Simulation summary

compound & case & functional & remark & result \\
\hline
vacancy-compensated Ga-doped Pca2₁ Hf$_{0.5}$Zr$_{0.5}$O$_2$, Ga on 6.25% of cation sites and vacancies on 1.56% of O sites & epitaxially strained to the (111) plane of the polar phase at +2% biaxial strain, in its own lowest-energy orientation, single Hf$_{15}$Zr$_{15}$Ga$_2$O$_{63}$ SQS & r2SCAN+rVV10 & not checked against measurements & shortest cell edge in the pseudocubic setting 5.059 Å; pseudocubic lattice parameter b$_{pc}$, with a$_{pc}$ ≤ b$_{pc}$ ≤ c$_{pc}$ 5.086 Å; maximum pseudocubic lattice parameter 5.295 Å \\
vacancy-compensated Mg-doped Pca2₁ Hf$_{0.5}$Zr$_{0.5}$O$_2$, Mg on 3.12% of cation sites and vacancies on 1.56% of O sites & fully relaxed Zr$_{16}$Hf$_{15}$MgO$_{63}$ supercell, one special quasi-random structure & r2SCAN+rVV10 & - & average QTAIM atomic charge of Mg 1.77 e; average QTAIM atomic charge of Hf 2.73 e; average QTAIM atomic charge of Zr 2.69 e; average QTAIM atomic charge of O -1.36 e \\
freestanding (101)-oriented Hf$_{0.5}$Zr$_{0.5}$O$_2$ thin film 8 cation layers thick, cut from the ferroelectric orthorhombic Pca2_1 phase & polar axis c, Hf and Zr in alternate planes, at -3% biaxial strain, with 1 × (OH⁻ added on the positive face and H⁺ added on the negative face) per 35 Å² cell & HSE06 on r2SCAN+rVV10 geometries & not checked against measurements; sensitive to the arrangement of H & vacuum level of the positively polarized surface relative to the negatively polarized surface 0.07 eV \\
wurtzite AlN with B on 4.17% of the cation sites & stress-free, one quasi-random Al46B2N48 cell, uniform polarization reversal through the layered hexagonal structure & PBEsol & the same calculation in r2SCAN+rVV10 missed its lab check; real films switch at far lower fields & intrinsic coercive field from the maximum slope of the switching path, forward 29.5 MV/cm; ideal coercive field from the steepest point of the switching energy profile, backward 29.5 MV/cm \\